First-principles data

HSE06 predicts that the (1 0 1) tetragonal BaCuSeF surface (space group P4/nmm, No. 129) (outermost layer Ba, subsurface CuF, from the bulk band edges) has an electron affinity χ of 0.14 eV. HSE06 gives the (1 1 0) monoclinic Ca2Sn3O8 surface (space group C2/m, No. 12) (outermost layer O, subsurface O and Ca, from the bulk band edges) an electron affinity χ of 3.33 eV. HSE06 predicts that the (0 0 1) monoclinic C13H14Cl2N2Zn surface (space group P2_1/m, No. 11) (outermost layer Cl, subsurface 2 H, from the bulk band edges) has an electron affinity χ of 2.95 eV. r²SCAN+rVV10 predicts that the (1 1 0) monoclinic Bi(TeO3)I surface (space group P2_1/c, No. 14) (outermost layer O, subsurface O (out of TeO2), Te, TeO (out of TeO2) and O, from the bulk band edges) has an electron affinity χ of 3.29 eV. r²SCAN+U predicts that the (11-20) surface of Mn3CrO6 (space group R-3) (ending in O over Mn, from the bulk band edges) has an electron affinity χ of 4.15 eV. HSE06 predicts that the (0 0 1) tetragonal CuCd2GaSe4 surface (space group I-42m, No. 121) (outermost layer a half-occupied layer of Cd, subsurface 2 Se, from the bulk band edges) has an electron affinity χ of 4.04 eV. r2SCAN gives the (1 1 0) surface plane of monoclinic Ba5Nb2O9(O2) (space group C2/c, No. 15) (outermost layer a half-occupied layer of Ba4O2, subsurface O, from the bulk band edges) an electron affinity χ of 0.68 eV. r2SCAN predicts that the (1 1 0) cubic Yb2MgS4 surface (space group Fd-3m, No. 227) (outermost layer 0.5 S (out of YbS2), subsurface YbMgS2, from the bulk band edges) has an electron affinity χ of 6.50 eV. r2SCAN gives the (10-10) rhombohedral Sc7BCl12 surface (space group R3, No. 146) (outermost layer Cl, subsurface Cl, Cl (out of ScCl), Sc, Cl, Sc, Cl, ScCl and ScB, from the bulk band edges) an electron affinity χ of 3.83 eV. HSE06 gives the (0 0 1) monoclinic Cu10Hg3Zn2Sn5S20 surface (space group C2, No. 5) (outermost layer a half-occupied layer of Hg, subsurface S, Cu, S, Sn, S, Cu, S, Hg, S, Cu, S, Sn and S, from the bulk band edges) an electron affinity χ of 4.63 eV. r2SCAN gives the (1 1 0) surface plane of scheelite-type potassium tetraoxotechnetate(VII) (outermost layer O, subsurface O, from the bulk band edges) an electron affinity χ of 4.27 eV. r2SCAN predicts that the (0 0 1) orthorhombic ZnInAlO4 surface (space group Cmcm, No. 63) (outermost layer a half-occupied layer of In, subsurface O, from the bulk band edges) has an electron affinity χ of 3.73 eV. HSE06 gives the (11-23) rhombohedral YSc3(BO3)4 surface (space group R32, No. 155) (outermost layer O, subsurface 3 O, from the bulk band edges) an electron affinity χ of 1.39 eV. HSE06 gives the (1 0 0) monoclinic Mg5Si2O8F2 surface (space group P2_1/c, No. 14) (outermost layer Mg, subsurface F, from the bulk band edges) an electron affinity χ of 0.27 eV. HSE06 predicts that the (110) surface of Ca2AlTiSi2O9F (space group P1) (ending in 2 O over 2 O and Ca2AlTiSi2OF, from the bulk band edges) has an electron affinity χ of 3.09 eV. r²SCAN+rVV10 gives the (0 0 1) monoclinic SbS2 surface (space group C2/m, No. 12) (outermost layer Sb, subsurface S, from the bulk band edges) an electron affinity χ of 3.98 eV. r2SCAN gives the (0 1 1) triclinic CuAuF4 surface (space group P-1, No. 2) (outermost layer a half-occupied layer of Cu, subsurface F, from the bulk band edges) an electron affinity χ of 6.75 eV. r2SCAN predicts that the (1 0 0) wurtz-stannite AgCd2GaS4 surface (outermost layer AgGaS2, subsurface S, from the bulk band edges) has an electron affinity χ of 4.60 eV. HSE06 gives the (1 0 1) monoclinic BaF4 surface (space group P2_1/m, No. 11) (outermost layer 0.5 F (out of 2 F), subsurface 1.5 F (out of 2 F) and Ba, from the bulk band edges) an electron affinity χ of 5.76 eV. HSE06 gives the (0 0 1) monoclinic Ag2Al2TeSe3 surface (space group C2, No. 5) (outermost layer Ag, subsurface Te, from the bulk band edges) an electron affinity χ of 3.72 eV. r²SCAN+U predicts that the (1 0 0) schafarzikite-type MnSb2O4 surface (outermost layer SbO2, subsurface Sb, from the bulk band edges) has an electron affinity χ of 3.94 eV. r²SCAN+rVV10 gives the (1 0 1) orthorhombic Sr3InP3 surface (space group Pnma, No. 62) (outermost layer Sr (out of SrP), subsurface P (out of SrP) and Sr, from the bulk band edges) an electron affinity χ of 1.71 eV. HSE06 gives the (0 0 1) surface plane of monoclinic vanadium trifluoride oxide (VOF3) (space group P2_1/c, No. 14) (outermost layer F, subsurface F, from the bulk band edges) an electron affinity χ of 6.04 eV. HSE06 gives the (010) surface of Ba3F8 (space group Cm) (ending in half a plane of BaF2 over F, from the bulk band edges) an electron affinity χ of 4.95 eV. r²SCAN+rVV10 predicts that the (0 0 1) orthorhombic copper metagermanate surface (outermost layer O, subsurface Ge and 2 O, from the bulk band edges) has an electron affinity χ of 5.45 eV. r2SCAN predicts that the (10-11) surface of Ba3ZnO4 (space group R-3c) (ending in half a plane of BaZnO over Ba, from the bulk band edges) has an electron affinity χ of 0.88 eV. HSE06 gives the (10-11) rhombohedral ZnCoF6 surface (space group R-3, No. 148) (outermost layer a half-occupied layer of Zn, subsurface F, from the bulk band edges) an electron affinity χ of 8.04 eV. r²SCAN+rVV10 gives the (1 0 0) orthorhombic C9H11ClCuN6 surface (space group Pmn2_1, No. 31) (outermost layer H, subsurface H and N, from the bulk band edges) an electron affinity χ of 3.27 eV. HSE06 gives the (1 0 2) monoclinic C12H10O2PbS2 surface (space group P2_1/c, No. 14) (outermost layer H, subsurface 2 H, from the bulk band edges) an electron affinity χ of 3.45 eV. HSE06 gives the (1 0 1) tetragonal AgCuZnSiTe4 surface (space group I-4, No. 82) (outermost layer a half-occupied layer of Zn, subsurface Te, from the bulk band edges) an electron affinity χ of 4.35 eV. r2SCAN gives the (10-12) trigonal MgSiTeO6 surface (space group P-31c, No. 163) (outermost layer 2 O, subsurface O, from the bulk band edges) an electron affinity χ of 4.46 eV. r²SCAN+U gives the (1 0 0) monoclinic HfVF6 surface (space group C2/m, No. 12) (outermost layer a half-occupied layer of F, subsurface 2 F and HfV, from the bulk band edges) an electron affinity χ of 2.20 eV.